Calculations on trigonal MgSi5C5 in P3m1 with r²SCAN yield a bulk modulus B_0 of 196 GPa.
With r²SCAN, we obtain for tetragonal Cu2KTe2 (105) in I4/mmm a specific surface energy of 0.25 J m-2.